When a defect pair of C replacing N and Li replacing Al in wurtzite aluminum nitride (defect charge of -1) is calculated with r²SCAN, the ⟨q_Bader⟩ over 3 N atoms at 2.4 Å from the defect centre is -2.31 e, the ⟨q_Bader⟩ over 3 Al atoms at 2.5 Å from the defect centre is 2.37 e, the ⟨q_Bader⟩ over 5 Al atoms at 3.2 Å from the defect centre is 2.40 e, the ⟨q_Bader⟩ over 3 Al atoms at 3.8 Å from the defect centre is 2.39 e, the ⟨q_Bader⟩ over 4 N atoms at 3.9 Å from the defect centre is -2.36 e and the q_Bader(Al) for one atom 4.1 Å from the defect center is 2.40 e.